Within rev-vdW-DF2, trigonal CNTa2 [P3m1] (-2% biaxial strain in the (0001) plane) is found to have a DOS within ~0.2 eV of E_F of 0.552 states/eV per atom and a ⟨v_F⟩ of 3.706 10⁵ m/s.